Within r²SCANh, monoclinic Ca2MnSbO6 (C2/m) (sheared by +1.2% between the [001] and [010] axes) (remark: not the ground state) is found to have a largest spin moment on one atom of 3.470 μB.

Within PBEsol, stannite-type Cu2MnGeSe4 is found to have a bulk modulus of 67 GPa.

Within PBEsol, cubic NiAl2 (Fm-3m) (lattice parameters set to PdAl2 values) is found to have a density of states within about 0.2 eV of the Fermi level of 0.480 states/eV per atom, a mean Fermi velocity of 8.458 10⁵ m/s, a largest spin moment on one atom of 0.000 μB, a Poisson's ratio (Hill average) of 0.236, a longitudinal speed of sound in a polycrystal of 5.725 km/s and a transverse speed of sound in a polycrystal of 3.364 km/s.

Within r²SCAN+D3(BJ), triclinic C10H12As2O4 (P-1) is found to have a calculated smallest direct gap of 4.137 eV.

Within HSE06, triclinic Ge4RuP4 (P1) (uniaxial strain ε = -2.25% along [100]) is found to have a volume of 17.8 Å³/atom.

rhombohedral Pt3Cu4 (R3m) ((0001) in-plane biaxial strain of -2%) was studied in HSE12s, where its calculated band gap equals 0.00 eV.

Within r2SCAN, cubic ScTaMoIr (F-43m) is found to have a density of states within about 0.2 eV of the Fermi level of 0.973 states/eV per atom, a mean Fermi velocity of 3.317 10⁵ m/s, a shear modulus (Hill average) of 90.49 GPa, a Young's modulus (Hill average) of 237.2 GPa, an elastic constant C11 of 359.8 GPa and an elastic constant C12 of 133.8 GPa.

Within r²SCAN+SOC, tetragonal LaRuVSi2 (I-4m2) is found to have a calculated band gap of 0.00 eV.

Within PBEsol, monoclinic Pb3Te2Br2 (C2/m) is found to have an electron effective mass of 0.22 m_e.

Within B3PW91, tetragonal SiS2 (silicon(IV) sulfide) (P4_2/nmc) (lattice parameters set to GeS2 values) is found to have a calculated band gap of 2.99 eV.

triclinic B5P2AsSb2 (P1) (ordered, space group P1, 44% unlike pairs) was studied in HSE06, where its calculated band gap equals 1.51 eV.

Hf2ZrMoO8 (P-42m) was studied in r2SCAN, where its volume equals 10.8 Å³/atom.

Mn3Sn2 (Pnma) (+3.6% shear strain between [100] and [010]) was studied in PET-OMat-S (machine-learned potential), where its energy relative to the unstrained cell equals 4.150 meV/atom and its shear stress equals 2.089 GPa.

cubic Rh7Zn (Fm-3m) was studied in GFN1-xTB (tight binding), where its bulk modulus equals 172 GPa.

Within r2SCAN, cubic Ca2TiSnO6 (Fm-3m) (remark: doubtful) is found to have an electron effective mass of 2.29 m_e.

rock-salt barium monoxide (Fm-3m) (sheared by +3% between the [001] and [110] axes) was studied in r2SCAN (remark: doubtful), where its hole mass (harmonic mean over directions) equals 1.014 m_e.

Within r²SCAN+rVV10+SOC, triclinic C10H14O4Pd (P-1) is found to have a hole mass (harmonic mean over directions) of 1.996 m_e.

Within r2SCAN, rhombohedral ZnAl4P4S (R3m) is found to have a formation energy of -0.80 eV/atom.

Ba2UNiO6 (Fm-3m) was studied in MACE-MPA-0 (machine-learned potential), where its shear modulus (Hill average) equals 51.53 GPa, its Young's modulus (Hill average) equals 133.4 GPa, its Poisson's ratio (Hill average) equals 0.294, its longitudinal speed of sound in a polycrystal equals 4.904 km/s, its transverse speed of sound in a polycrystal equals 2.650 km/s and its elastic Debye temperature equals 356.2 K.

Within PBEsol, hexagonal YPt2Sb (P6_3/mmc) is found to have a volume of 19.8 Å³/atom.

Within HSE06, monoclinic GaAlBAs3 (Cm) is found to have a calculated band gap of 1.31 eV.

monoclinic C4H10F4GeS2 (P2_1/c) (at a pressure of 1.5 GPa) was studied in rVV10 (remark: doubtful), where its electron effective mass equals 3.78 m_e.

double perovskite Cs2NaBiBr6 was studied in PBEsol, where its hole mass (harmonic mean over directions) equals 1.849 m_e, its shear modulus (Hill average) equals 8.25 GPa, its Young's modulus (Hill average) equals 21.29 GPa, its elastic constant C11 equals 36.32 GPa and its elastic constant C12 equals 7.17 GPa.

monoclinic RuNi2Cu5 (C2/m) was studied in MACE-MPA-0 (machine-learned potential), where its bulk modulus equals 159 GPa.